{"formula": "Co3Ni", "sg": "P2/m", "case": "under uniaxial strain of +1% in the [001] direction", "xc": "DFT-PBEsol", "theoretical band gap [eV]": 0.00}
{"formula": "TiSiN2O", "sg": "Cc", "xc": "PBE0", "theoretical band gap [eV]": 4.54}